DFT results

| Formula | Space group | Case | Functional | Remark | Result | experiment |
|---|---|---|---|---|---|---|
| FeIr₃Sn₄ | R3, no. 146 | +2.4% equibiaxial strain in (0001) | RPBE | not the ground state | Fermi-level density of states 0.576 states/eV per atom; spin polarization around the Fermi energy -52.20 %; maximum spin magnetic moment on a single atom 1.985 μB | - |
| AsBrV | Cmmm, no. 65 | - | r2SCAN meta-GGA | doubtful: it includes the strain energy of another functional's geometry | formation energy from the elements -0.46 eV per atom | - |
| BInMg₃ | Pm3̄m, no. 221 | - | MACE-MPA-0 (machine-learned potential) | - | polycrystalline shear modulus in the Voigt-Reuss-Hill approximation 20.26 GPa; E_Hill 54.24 GPa; elastic stiffness coefficient c11 117.8 GPa; elastic stiffness coefficient c12 25.23 GPa; elastic stiffness coefficient c44 10.77 GPa; Poisson's ratio from the Hill-averaged bulk and shear moduli 0.339 | - |
| Ge₂SSe | Pmn2₁, no. 31 | +1.6% biaxial (010) strain at constant perpendicular cell length | rev-vdW-DF2 | - | direction-averaged hole mass mh (harmonic mean) 0.389 m_0; strain energy 3.081 meV atom⁻¹; mean in-plane stress (negative in compression) 1.465 GPa | - |
| MgZnO2 | P3m1 | +2% biaxial strain in the (11-20) plane | DFT-LDA | without LO-TO splitting | ω_max(Γ) 564 cm^-1 | - |
| GaAl3N4 | Cm | - | DFT (PBE) | - | ⟨dNN⟩ (Ga site, 4-fold coordination) 1.958 Å | - |
| titania | P6₂22, no. 180 | - | DFT (PBE) | without LO-TO splitting | ω_max(Γ) 953 cm^-1 | TiO2 (rutile, P42/mnm): highest zone-centre phonon 24.78 THz, or 826.6 cm⁻¹ (B2g mode, Raman scattering) |
| Al₅As₃GaP₃ | P3m1, no. 156 | - | r2SCAN meta-GGA | - | average electron effective mass 0.34 m_0 | - |